Q: What does PBEsol + a wind-force scattering model give for the migration of a substitutional Ti impurity atom into a neighboring V_Au in Au (Fm-3m, #225) (hop length 2.92 Å, hop vector (0, 0.5, 0.5) in units of the lattice vectors a, b, c) (remark: the same calculation in r2SCAN missed its lab check; the functionals differ widely; not relaxed in its magnetic state)?
A: The electron-wind parameter K = ρZ_wind for I ∥ jump vector, counted negative when the wind drives the atom along the electron flow is -381 μΩ-cm.

Task: estimate the r²SCAN + a wind-force scattering model result for the migration of a substitutional Re impurity atom into a neighboring V_Al in Al (Fm-3m, #225) (hop length 2.83 Å, hop vector (0, 0.5, 0.5) in units of the lattice vectors a, b, c) (remark: this method missed its lab check; may depend on the cell's size).
Answer: electron-wind parameter K = ρZ_wind for I ∥ jump vector, counted negative when the wind drives the atom along the electron flow -1528 μΩ-cm

Q: What does r²SCAN + a wind-force scattering model give for the hop of a host Zr atom into an adjacent Zr vacancy in Zr4Al3 (P6/mmm, #191) (migration path 2e → 2d on the Zr sublattice, jump distance 3.4 Å, Δr = (0.33, 0.67, 0.24) in reduced coordinates) (remark: this method missed its lab check; the calculated sign isn't robust; its sign is often wrong in transition metals)?
A: The electron-wind parameter K = ρZ_wind for I ∥ jump vector, counted negative when the wind drives the atom along the electron flow is 38 μΩ-cm and the electromigration wind-force coefficient K, Z*_wind·ρ, current ⊥ c (negative when the force is along the electron flow) is -24 μΩ-cm.

Task: estimate the PBEsol + a wind-force scattering model result for the migration of a substitutional Si impurity atom into a neighboring V_Ru in Ru (P6_3/mmc, #194) (hop length 2.7 Å, hop vector (1, 1, 0) in units of the lattice vectors a, b, c) (remark: the same calculation in r2SCAN missed its lab check; its sign is often wrong in transition metals).
Answer: electron-wind parameter K = ρZ_wind for I ∥ jump vector, counted negative when the wind drives the atom along the electron flow 96 μΩ-cm

Task: estimate the PBEsol + a wind-force scattering model result for the migration of a substitutional Fe impurity atom into a neighboring V_Ag in Ag (Fm-3m, #225) (hop length 2.9 Å, hop vector (0, 0.5, 0.5) in units of the lattice vectors a, b, c) (remark: the same calculation in r2SCAN missed its lab check; the functionals differ widely).
Answer: electron-wind parameter K = ρZ_wind for I ∥ jump vector, counted negative when the wind drives the atom along the electron flow -402 μΩ-cm

Q: What does RPBE + a wind-force scattering model give for the migration of a substitutional Zr impurity atom into a neighboring V_Mo in Mo (Im-3m, #229) (hop length 2.73 Å, hop vector (0.5, 0.5, 0.5) in units of the lattice vectors a, b, c) (remark: the same calculation in r2SCAN missed its lab check; its sign is often wrong in transition metals)?
A: The electron-wind parameter K = ρZ_wind for I ∥ jump vector, counted negative when the wind drives the atom along the electron flow is 75 μΩ-cm.

Q: What does LAK + a wind-force scattering model give for the migration of a substitutional Nb impurity atom into a neighboring V_Ta in Ta (Im-3m, #229) (hop length 2.86 Å, hop vector (0.5, 0.5, 0.5) in units of the lattice vectors a, b, c) (remark: the same calculation in r2SCAN missed its lab check; its sign is often wrong in transition metals)?
A: The electron-wind parameter K = ρZ_wind for I ∥ jump vector, counted negative when the wind drives the atom along the electron flow is 96 μΩ-cm.

Task: estimate the PBEsol + a wind-force scattering model result for the hop of a host Ir atom into an adjacent Ir vacancy in IrSi (Pnma, #62) (hop length 3.04 Å, hop vector (0, -0.5, -0.41) in units of the lattice vectors a, b, c) (remark: the same calculation in r2SCAN missed its lab check; the crystal distorts easily, so it may depend on the cell; may depend on the cell's size; its sign is often wrong in transition metals).
Answer: electron-wind parameter K = ρZ_wind for I ∥ jump vector, counted negative when the wind drives the atom along the electron flow 201 μΩ-cm

Task: estimate the r²SCAN + a wind-force scattering model result for the jump of one solute Ge atom into a neighboring Cu vacancy in Cu (Fm-3m) (2.53 Å jump with fractional vector 0, 0.5, 0.5) (remark: this method missed its lab check).
Answer: electron-wind parameter K = ρZ_wind for I ∥ jump vector, counted negative when the wind drives the atom along the electron flow -315 μΩ-cm

Task: estimate the RPBE + a wind-force scattering model result for the hop of a host Hf atom into an adjacent Hf vacancy in HfAl (Cmcm, #63) (hop length 4.27 Å, hop vector (0, 0, 1) in units of the lattice vectors a, b, c) (remark: the same calculation in r2SCAN missed its lab check; another atom leaves its site on the way; its sign is often wrong in transition metals).
Answer: electron-wind parameter K = ρZ_wind for I ∥ jump vector, counted negative when the wind drives the atom along the electron flow -397 μΩ-cm

Q: What does r²SCAN + a wind-force scattering model give for the migration of a substitutional Ta impurity atom into a neighboring V_Rh in Rh (Fm-3m, #225) (hop length 2.69 Å, hop vector (0, 0.5, 0.5) in units of the lattice vectors a, b, c) (remark: this method missed its lab check; its sign is often wrong in transition metals)?
A: The electron-wind parameter K = ρZ_wind for I ∥ jump vector, counted negative when the wind drives the atom along the electron flow is 95 μΩ-cm.